Simulation summary

| Crystal | Symmetry | expt. | Method | Result |
|---|---|---|---|---|
| hexagonal Yb-Pb compound Yb2Pb | P6_3/mmc | - | r²SCAN | compression modulus 41 GPa |
| boron oxide-I | - | band gap = 9.0 eV (α, hexagonal) | HSE06 | calculated E_gap 8.46 eV |